First-principles data

ωB97M-V//r²SCAN+rVV10 gives the reaction EtOH → OEt* + H* (by O-H scission, opening one of the surface's Si-O bonds; EtOH = ethanol) on amorphous SiO2 with 4.1×10¹⁴ OH/cm² (1.45 nm² cell) (remark: r2SCAN+rVV10 missed its lab check on barriers; a lower path may exist; one patch of a glass that a learned potential made; the slab has a lower form) a barrier height measured from the adsorbed state of 1.45 eV and an E_TS relative to the separated reactants of 0.48 eV.

DFT-r2SCAN predicts that diffusion of interstitial Cl in beta-gallia (path: the lowest for long-range travel along one line, charge -1) (remark: not checked against measurements) has an activation energy for migration of 0.21 eV.

scalar-relativistic r²SCAN predicts that a single gas-phase pair of neutral Li and C atoms (lowest electronic state found, relative to the separate atoms) (remark: not checked against measurements) has a pair interaction energy at an interatomic distance of 0.05 Å of 3906.3 eV, a pair interaction energy at an interatomic distance of 0.07 Å of 2527.4 eV, a pair interaction energy at an interatomic distance of 0.1 Å of 1549.3 eV, a pair interaction energy at an interatomic distance of 0.125 Å of 1120.4 eV, a pair interaction energy at an interatomic distance of 0.15 Å of 847.4 eV and a pair interaction energy at an interatomic distance of 0.2 Å of 523.2 eV.

harmonic transition-state theory on r²SCAN+rVV10//rev-vdW-DF2 gives MoOF2(ads) → MoF2(ads) + O(ads) on the Mo(321) surface (remark: the same calculation in rev-vdW-DF2 missed its lab check on barriers) a base-10 logarithm of the forward reaction rate constant in s⁻¹ at 200 °C of 7.2, a base-10 logarithm of the forward reaction rate constant in s⁻¹ at 300 °C of 8.2, a base-10 logarithm of the forward reaction rate constant in s⁻¹ at 400 °C of 8.9 and a log10 of the backward rate constant in site⁻¹ s⁻¹ at 300 °C and unit coverages of 5.8.

rev-vdW-DF2 predicts that the reaction Ru(Me-amd)2(CO)2(g) + 1/2 SiH(CH3)3(g) → Ru(s) + 1/2 Si(CH3)3(N(C(CH3)(NCH3))(CH3))(g) + 2 CH3NHCHCH2(g) + 2 CO(g) + 1/2 N2(g) (Me-amd: N,N'-dimethylacetamidinate) (remark: this method missed its lab check, putting depositions too far uphill) has an electronic contribution to the reaction energy of 2.54 eV, a reaction free energy ΔG(T = 200 °C, p_i = 1 bar for each gas) of -0.08 eV, a reaction free energy ΔG(T = 300 °C, p_i = 1 bar for each gas) of -0.59 eV and a reaction free energy ΔG(T = 400 °C, p_i = 1 bar for each gas) of -1.10 eV.

DFT-r2SCAN predicts that low-density a-InGaZnO4 (5.24 g/cm³) with interstitial O (at a site where it rests at charge 0 as a peroxide ion, with O bonded to Ga at 1.93 Å, Zn at 2.25 Å, In at 2.48 Å, and O bonded to Zn at 2.11 Å, In at 2.15 Å, Zn at 2.38 Å) (remark: a learned potential made the glass; not checked against measurements, and a related check on crystals missed; one site in one model) has a transition level (0/2-) above E_v of 0.56 eV.

PBEsol (partly with r²SCAN force constants) + T-matrix and Boltzmann transport gives a Cr substitutional on Al in α-aluminium oxide (neutral, 3 unpaired electrons, 1e20 defects/cm³, averaged over directions) (remark: the same calculation in r2SCAN missed its lab check; leaves out scattering by the defect's spin or reorientation) a lattice thermal conductivity κ_L at 300 K in the mass-only approximation for defect scattering of 34.2 W/mK and a lattice thermal conductivity κ_L at 300 K including only the force-constant perturbation of the defect of 35.6 W/mK.

PBE0-D3(BJ) on r²SCAN+rVV10 geometries gives one N2 molecule in amorphous-phase HfO2 (at one cell's lowest site, centred 1.96 Å from the nearest atom of the undisturbed glass, closest contact N to O 2.23 Å) (remark: not checked against measurements; a learned potential made the glass; for the intact gas, which may also react with the glass) an incorporation energy E_inc (free-gas reference, negative means bound) of 1.81 eV.

rev-vdW-DF2//r²SCAN+rVV10 predicts that the etch step (*Si)2(*SiH)Si(OH) + HBr(g) → (*Si)2SiBr(OH) + *SiH2 (HBr breaking the Si-Si dimer bond) on Si(100)-(2×1), with one OH and one H on each dimer, and every OH on the same side of the row (1.18 nm² cell) (remark: r2SCAN+rVV10 missed its lab check on barriers) has a barrier height measured from the adsorbed state of 0.95 eV, a transition state energy with respect to the separated reactants of 0.47 eV and a reverse activation barrier, E_a,rev of 1.40 eV.

r²SCAN+rVV10 gives MoOF4 adsorbed on amorphous WO3 with an OH density of 4.1 nm⁻², as a model of native W oxide (1.46 nm² cell) (remark: one patch of a glass that a learned potential made) a d_min(Mo_molecule–O_surface) of 2.29 Å, a d_min(F_molecule–H_surface) of 1.70 Å and a Q_Bader(adsorbate) of -0.05 e.

dielectric-dependent range-separated hybrid r²SCAN gives Au on Pt's site beside a vacancy of Se in free-standing monolayer 1T-PtSe2 (remark: such values missed their lab check) a donor level (1+/0) above E_v of 0.76 eV, a donor level (1+/0) below E_c of 1.71 eV, a charge-state transition energy E(+1/0) on the absolute vacuum scale of -5.68 eV, an acceptor level (0/1-) above E_v of 1.53 eV, an acceptor level (0/1-) below E_c of 0.95 eV and a charge-state transition energy E(0/-1) on the absolute vacuum scale of -4.91 eV.

r²SCAN-D4//ωB97X-D3(BJ) gives the dissociative (e,2e) reaction of gas-phase ZrF4(NH3) leading to neutral ZrF3(NH3) and the F⁺ ion (remark: not checked against measurements) a thermochemical threshold E_th(0 K) of 24.27 eV.

PBEsol on r²SCAN+rVV10 geometries gives a free-standing (010) film of 6 cation layers cut from polar orthorhombic (Pca21) ZrO2 (polar axis c, with 1 NH3 taken up on each face per 27 Å² cell) (remark: not checked against measurements; sensitive to the arrangement of H) a magnitude of the vacuum potential step across the slab of 0.00 eV.

harmonic transition-state theory on rev-vdW-DF2 gives AlHI2(ads) → AlI2(ads) + H(ads) on IrAl(110) with mixed Al/Ir termination (remark: this method missed its lab check on barriers) a log10 of the backward rate constant in site⁻¹ s⁻¹ at 300 °C and unit coverages of 10.7 and a log10 of the reactive uptake coefficient per gas-surface collision at T = 300 °C of 0.0.

rev-vdW-DF2 gives Ni(CO)4 adsorbed on the (010) surface of NiSi with mixed Ni/Si termination (lattice parameters b < a < c) (remark: this method missed its lab check on binding energies) a Gibbs free energy change on adsorption (harmonic) at 200 °C and 10 Pa of -0.16 eV, a Gibbs free energy change on adsorption (harmonic) at 300 °C and 10 Pa of 0.13 eV and a Gibbs free energy change on adsorption (harmonic) at 400 °C and 10 Pa of 0.43 eV.

scalar-relativistic Hartree-Fock predicts that a single gas-phase pair of neutral H and Hg atoms (lowest electronic state found, head-on collision, by centre-of-mass energy) (remark: not checked against measurements) has a r_min(E = 1000 eV) of 0.2277 Å and a r_min(E = 3000 eV) of 0.1327 Å.